Simulation summary

V_O + 2H near the interface of a-Al2O3 on bixbyite In2O3(001), 1.2 Å into the amorphous Al2O3 from interface 1
functional: r²SCAN
remark: one site in one model; one charge is only metastable; the passivant doesn't stay bonded at the defect; includes a wider rearrangement of the stack; its depth differs with its charge; the same calculation in HSE06 missed its lab check
transition level above valence band of bixbyite In2O3 (+4/+2): 1.99 eV